Calculated properties

Crystal  Symmetry  System  Functional  Remark  Average electron effective mass [m₀]
NOBrF₄  I4cm, no. 108  under 1 GPa pressure  PBEsol+D3(BJ)  -  1.91
W3Se2Te4  P3m1  -  SCAN  -  0.40
S  P2₁/c, no. 14  under 8 GPa pressure  rev-vdW-DF2  doubtful  1.15
PbMgLa2O5  Immm  on the lattice of BaMgLa2O5  PBEsol+D3  -  0.43
CsKTeSe  P3m1, no. 156  -  DFT (PBEsol)  -  0.28
MgMnMo₂O₈  P2, no. 3  under biaxial strain of +1% in the (010) plane, other dimensions fixed  r2SCAN meta-GGA  -  1.54
Ca₂Lu₃ScO₈  Cm, no. 8  -  DFT (PBEsol)  -  0.81
HgZn₂Te₃  Cc, no. 9  -  r2SCAN meta-GGA  -  0.07
rhombohedral UCdO₄  -  under biaxial strain of +4.5% in the (0001) plane, other dimensions fixed  mBEEF  doubtful: the result may have an error that comes from the set-up or the analysis  4.29
NaScSe2  P3m1  -  TASK  doubtful  1.09
RbKCuAs  P2₁/m, no. 11  -  SOGGA  -  0.26
C₁₀H₁₄MgN₄O₈  P1̄, no. 2  -  OFR2  doubtful  2.62